Simulation summary

orthorhombic Al₃InAs₂Sb₂ (Cmm2, No. 35), point defect V_As⁰, supercell size: 32 atoms | DFT (PBEsol) (remark: doubtful: the moment doesn't fit the electron count, so bands are partly filled on this k-mesh) | total spin moment per cell 0.552 Bohr magnetons | largest atomic spin magnetic moment 0.047 Bohr magnetons
Y2Sc4As3Te3 (P-1) | DFT (PBEsol) | heat of formation -1.4 eV per atom
TaNbAgS4, neutral Ag-on-Nb antisite in a sheet, 28-atom cell, from the pure elements | TM (remark: doubtful: it includes the strain energy of another functional's geometry) | formation enthalpy 4.7 eV
Ta3WMo2 (P4/mmm), (101) surface, 6.1 Å film | r2SCAN+SOC | D(E) averaged from about 0.2 eV below to about 0.2 eV above E_F 0.804 states/eV per atom
cubic TlNaFr₂F₆ (Fm3̄m, No. 225), point defect O_F, dopant: O, 4.17% | DFT (PBEsol) | total spin moment per cell 1 Bohr magnetons | largest atomic spin magnetic moment 0.861 Bohr magnetons
monoclinic VZrO₄ (P2/c, No. 13), point defect Vac_V⁰, supercell size: 24 atoms | DFT (r2SCAN) | total spin moment per cell 1 Bohr magnetons | largest atomic spin magnetic moment 0.359 Bohr magnetons
Al6N4PSb (Cm), neutral N vacancy (site 3 of 4), 24-atom cell | DFT (r2SCAN) | D(E) averaged from about 0.4 eV below to about 0.4 eV above E_F 0.122 states/eV per atom
zinc blende boron arsenide, point defect Au_B, sublattice concentration 1/27 | WC (remark: doubtful: it includes the strain energy of another functional's geometry) | energy of substitution 3.2 eV